Task: estimate the SevenNet-l3i5+D3(BJ) (machine-learned potential) result for Ca4MgTe4S (Immm).
Answer: Debye temperature ΘD from the average sound velocity 255.6 K

Task: estimate the PET-MAD-S 1.6 (machine-learned potential) result for Cu2ZnCdV2O8 (C2/m).
Answer: Debye temperature ΘD from the average sound velocity 409.2 K

Q: What does DFT (PBEsol) give for PtAg2In (I-4m2) (remark: doubtful: it relaxed to a cell whose proportions differ from the given one's by over 8%)?
A: The Debye temperature ΘD from the average sound velocity is 209.8 K.

Task: estimate the SevenNet-0 (machine-learned potential) result for Rb2HOCl (P21/m).
Answer: Debye temperature ΘD from the average sound velocity 162.9 K

Q: What does SOGGA11 give for CaRuAl2 (P4/mmm)?
A: The Debye temperature ΘD from the average sound velocity is 433.2 K.

Task: estimate the DFT (PBEsol) result for Ag2NaInBr4 (P2/m).
Answer: Debye temperature ΘD from the average sound velocity 129.2 K

Task: estimate the DFT (PBEsol) result for BaMo2O4 (Imma).
Answer: Debye temperature ΘD from the average sound velocity 253.0 K

Q: What does DFT (PBEsol) give for LaScO3 (P-6m2)?
A: The Debye temperature ΘD from the average sound velocity is 378.8 K.

Q: What does HISS give for NbW3 (P4/mmm)?
A: The Debye temperature ΘD from the average sound velocity is 368.9 K.

Task: estimate the DFT (PBEsol) result for IrPtSi2 (Pmn21).
Answer: Debye temperature ΘD from the average sound velocity 392.4 K

Q: What does r2SCAN meta-GGA give for ordered Ba0.25Sr0.75S (P4/mmm)?
A: The Debye temperature ΘD from the average sound velocity is 312.1 K.

Task: estimate the DFT (PBEsol) result for W7Cu (C2/m).
Answer: Debye temperature ΘD from the average sound velocity 347.1 K

Task: estimate the DFT (PBEsol) result for LaTiAs2 (R-3m).
Answer: Debye temperature ΘD from the average sound velocity 331.5 K

Q: What does DFT (PBEsol) give for MgCdZn2Te4 (R3m)?
A: The Debye temperature ΘD from the average sound velocity is 191.4 K.

Q: What does DFT (PBEsol) give for BaAg2AlS4 (I222)?
A: The Debye temperature ΘD from the average sound velocity is 256.9 K.

Q: What does DFT (PBEsol) give for Sc2SiTe (R-3m)?
A: The Debye temperature ΘD from the average sound velocity is 350.2 K.